Calculated properties

## dehydrated dioptase (CuSiO$_{3}$)
r²SCAN results
Cu 3d orbital occupancy per atom: 9.2
centre of gravity of the occupied Cu 3d states with respect to the top of the valence band: -2.00 eV
Si 3p orbital occupancy per atom: 0.9
centre of gravity of the occupied Si 3p states with respect to the top of the valence band: -5.30 eV
O 2p orbital occupancy per atom: 5.2
centre of gravity of the occupied O 2p states with respect to the top of the valence band: -3.72 eV

## tetragonal ScNbCu in P4/nmm
r²SCAN results
Sc 3d orbital occupancy per atom: 1.9
centroid of the occupied Sc 3d PDOS (E$_{F}$ = 0): -1.61 eV
Nb 4d orbital occupancy per atom: 4.4
centroid of the occupied Nb 4d PDOS (E$_{F}$ = 0): -1.60 eV
Cu 3d orbital occupancy per atom: 9.7
centroid of the occupied Cu 3d PDOS (E$_{F}$ = 0): -3.08 eV